According to PBE0, InGaS2Te [Imm2] has a calculated smallest direct gap of 3.436 eV.
In the lab, unstrained CsI (Pm-3m) shows a band gap of 6.2 eV. According to HSE06@PBE, CsCl-type caesium iodide [Pm-3m] (biaxially strained by -3.6% in the (110) plane) has a calculated smallest direct gap of 4.688 eV.
At the DFT-PBE level, a 2D sheet of GeSb2SeTe3 (biaxial strain ε∥ = +1%) shows a calculated smallest direct gap of 0.422 eV.
When GaP0.5As0.5 (alloy, F-43m) is measured, the smallest direct gap is 2.04 eV (polycrystal, 1e+17 carriers per cm³, 300 K, electroreflectance). According to GW (G₀W₀@PBE), CuAu-ordered Ga2PAs [P-4m2] has a calculated smallest direct gap of 1.914 eV.
According to GW (G₀W₀@PBE), ordered In0.5Ga0.5P0.5As0.5 [Pmm2] (biaxially strained by -0.5% in the (100) plane) has a calculated smallest direct gap of 0.577 eV.
At the DFT-PBE level, a 2D sheet of WMo2Re2S10 (biaxial strain ε∥ = +2.4%) shows a calculated smallest direct gap of 0.560 eV.
At the WC level, Cs2AuScCl6 [P-3m1] shows a calculated smallest direct gap of 2.160 eV.
When Ge2Sb2Te5 (P-3m1) is measured, the optical gap is 0.5 eV (hexagonal). According to PBE0@PBE, hexagonal GST-225 [P-3m1] has a calculated smallest direct gap of 1.028 eV.
When SrO (Fm-3m) is measured, the smallest direct gap is 5.79 eV (NaCl type, single crystal, 2 K, direct gap at X point). According to PBE+D3, rocksalt strontia [Fm-3m] has a calculated smallest direct gap of 3.372 eV.
At the DFT-PBE level, RbCuTe [P4/nmm] shows a calculated smallest direct gap of 0.590 eV.
As measured, In0.5Al0.5N (alloy, wurtzite, P63mc) has an optical gap of 2.56 eV (film, sputtered on sapphire, degenerate n-type 10^20-10^21 cm-3, Burstein-Moss shifted). At the HSE06@PBE level, ordered In0.5Al0.5N [P3m1] (uniaxial strain ε = +0.5% along [0001]) shows a calculated smallest direct gap of 2.008 eV.
According to PW91, zirconium orthosilicate [F-43m] has a calculated smallest direct gap of 5.169 eV.